Computed values

At the MACE-MPA-0 (machine-learned potential) level, ZrNi2Sn [P63/mmc, hexagonal] shows a formation energy of -0.6 eV per atom.

At the LAK level, LiCa2PSe [P4/mmm, tetragonal] shows a volume of 27 Å³ per atom.